First-principles data

With r2SCAN+rVV10, we obtain for Ti(OMe)4 adsorbed on hydroxylated anatase TiO2(001), with 4.7 terminal OH per nm² (coverage 0.78 per nm², intact) (remark: the real surface's reconstruction is left out) a net Bader charge on the adsorbate of 0.11 e and a vacuum level shift on adsorption of -0.86 eV.
With r2SCAN+rVV10, we obtain for a T-phase (P4mm) PbZr0.5Ti0.5O3 (001) layer between two grounded Cu (001) contacts (17 cation planes thick, ending in (Zr,Ti)O2, ordered alloy, fcc Cu strained to fit the film, abrupt single-domain model, planes counted from the interface that the polarization points away from) (remark: not checked against measurements) a mean cation Bader charge in cation plane 1 of 2.39 e, a mean cation Bader charge in cation plane 2 of 1.41 e, a mean cation Bader charge in cation plane 3 of 2.47 e, a mean cation Bader charge in cation plane 4 of 1.40 e, a mean cation Bader charge in cation plane 5 of 2.47 e and a mean cation Bader charge in cation plane 6 of 1.40 e.
Calculations on Li4La3Ge4 (Immm) (r2SCAN-relaxed structure, a < b < c) with HSE06 + Boltzmann transport with a constant mean free path (remark: the same calculation in r2SCAN missed its lab check; so anisotropic that a polycrystal's value can lie far from the mean) yield an ordinary weak-field Hall coefficient at 295 K (negative if electron-like) (field along a) of -6.99 ×10⁻¹⁰ m³/C, an ordinary weak-field Hall coefficient at 295 K (negative if electron-like) (field along b) of 14.1 ×10⁻¹⁰ m³/C, an ordinary weak-field Hall coefficient at 295 K (negative if electron-like) (field along c) of 15.5 ×10⁻¹⁰ m³/C and an ordinary weak-field Hall coefficient at 295 K (negative if electron-like) (averaged over directions) of 7.55 ×10⁻¹⁰ m³/C.
With LAK ΔSCF on r2SCAN geometries, we obtain for a Zr atom (bonded to 6 O at 2.00 to 2.46 Å and 1 Cl at 2.47 Å; bonded to the added Cl; 3.4 Å into the monoclinic ZrO2(010) from the electrode's outer plane) at Cl on O's site (2.1 Å into the monoclinic ZrO2(010) from the electrode's outer plane) in a stack of monoclinic ZrO2(010) sandwiched between TiN(001) electrodes with an excess of 5.5 O atoms/nm² (remark: atoms' shifts narrowly missed their lab check; one small model of the interface; without the defect, a final state screened by an electron from the metal, up to 1 eV under the poorly screened one; a final state screened by an electron from the metal, up to 1 eV under the poorly screened one) a core-level Zr 3d binding-energy shift (relative to the same atom without the defect) of -0.07 eV.